{"compound": "HgAsP", "space_group": "P3m1", "method": "vdW-DF3-opt1", "elastic constant C33 [GPa]": 13.13, "elastic constant C44 [GPa]": 3.03, "Poisson's ratio (Hill average)": 0.288}
{"compound": "AgAlIBr3", "space_group": "P1, no. 1", "method": "MS2", "remark": "doubtful", "hole mass (harmonic mean over directions) [m_e]": 1.790}
{"compound": "Mn2FeAl3", "space_group": "P4/mmm", "system": "+2% biaxial strain in the (001) plane", "method": "PBEsol", "remark": "doubtful", "energy relative to the unstrained cell [meV/atom]": 6.421}
{"compound": "Ba2FeCu3Ga10", "space_group": "Cm, no. 8", "system": "under 10 GPa pressure", "method": "LDA", "calculated band gap [eV]": 0.00}
{"compound": "Al6Si5", "space_group": "R-3c, no. 167", "system": "-1% [0001] uniaxial strain", "method": "PBEsol", "calculated band gap [eV]": 0.56}
{"compound": "C8H2Cl4O4", "space_group": "C2/m, no. 12", "system": "under 3 GPa pressure", "method": "r²SCAN+rVV10", "remark": "doubtful", "mean electron effective mass [m_e]": 2.00}
{"compound": "Ag2AsOF5", "space_group": "Imm2, no. 44", "method": "PBEsol", "mean electron effective mass [m_e]": 0.53}
{"compound": "HfPbO4", "space_group": "Cmmm, no. 65", "method": "r2SCAN", "shear modulus (Hill average) [GPa]": 79.04, "Young's modulus (Hill average) [GPa]": 207.6, "Poisson's ratio (Hill average)": 0.313, "longitudinal speed of sound in a polycrystal [km/s]": 5.561, "transverse speed of sound in a polycrystal [km/s]": 2.900}
{"compound": "Ru2FeAl", "space_group": "Fm-3m", "system": "-1.6% biaxial strain in the (110) plane", "method": "PBEsol+SOC", "remark": "not the ground state", "net magnetic moment [μB/atom]": 0.74}
{"compound": "C20H16Br2", "space_group": "P-1, no. 2", "system": "-0.75% (001) biaxial strain", "method": "rVV10", "calculated smallest direct gap [eV]": 2.959}
{"compound": "C14H24Si2", "space_group": "C2/m, no. 12", "system": "under 0.5 GPa pressure", "method": "rVV10", "calculated band gap [eV]": 4.36}
{"compound": "Mg3Zn3S5Se", "space_group": "P1", "method": "SevenNet-l3i5 (machine-learned potential)", "formation energy [eV/atom]": -1.09}
{"compound": "AgTe2O5", "space_group": "C2/c, no. 15", "method": "r²SCAN+D3(BJ)", "longest distance from O to its first shell of neighbours [Å]": 2.160}
{"compound": "Mo2VSi2", "space_group": "P4/mbm", "method": "r2SCAN", "volume [Å³/atom]": 13.9}
{"compound": "Mn2Cl2BrI", "space_group": "R3m, no. 160", "system": "+0.5% [0001] uniaxial strain", "method": "rev-vdW-DF2", "mean electron effective mass [m_e]": 2.09}
{"compound": "Sc2AlSb", "space_group": "Cmcm", "system": "on the lattice of Sc2SnSb", "method": "r2SCAN", "density of states within about 0.2 eV of the Fermi level [states/eV per atom]": 0.499, "shear modulus (Hill average) [GPa]": 34.27, "Young's modulus (Hill average) [GPa]": 85.46, "Poisson's ratio (Hill average)": 0.247, "longitudinal speed of sound in a polycrystal [km/s]": 5.039, "transverse speed of sound in a polycrystal [km/s]": 2.921}
{"compound": "Sr3SnTe4", "space_group": "Pmm2, no. 25", "system": "-1% [001] uniaxial strain", "method": "HSE06", "calculated band gap [eV]": 1.27}
{"compound": "Co5Pd", "space_group": "P4/mmm, no. 123", "system": "-1.5% (110) biaxial strain", "method": "PBEsol", "volume [Å³/atom]": 11.0}
{"compound": "BaNiF6", "space_group": "R-3m, no. 166", "system": "+4.5% biaxial strain in (0001), no Poisson relaxation", "method": "LDA", "remark": "doubtful", "mean electron effective mass [m_e]": 2.01}
{"compound": "Ti2FeIr2CuGa2", "space_group": "P-4m2", "system": "-1.5% biaxial strain in the (001) plane", "method": "r2SCAN", "net magnetic moment [μB/atom]": 0.17}
{"compound": "Hf3Rh2PdAl3", "space_group": "P-62m, no. 189", "system": "-1% (0001) biaxial strain", "method": "r2SCAN", "remark": "doubtful", "energy relative to the unstrained cell [meV/atom]": 0.950}
{"compound": "Sn9Ge3Si8", "space_group": "C2, no. 5", "system": "-1% [001] uniaxial strain", "method": "r2SCAN", "volume [Å³/atom]": 26.7}
{"compound": "La4SSe5", "space_group": "Immm", "method": "EV93", "remark": "doubtful", "hole mass (harmonic mean over directions) [m_e]": 0.858}
{"compound": "Sc3S2", "space_group": "R-3m, no. 166", "system": "-4.5% (10-10) biaxial strain", "method": "PET-OMAD-S (machine-learned potential)", "energy relative to the unstrained cell [meV/atom]": 37.82, "mean in-plane stress, positive in tension [GPa]": -7.448}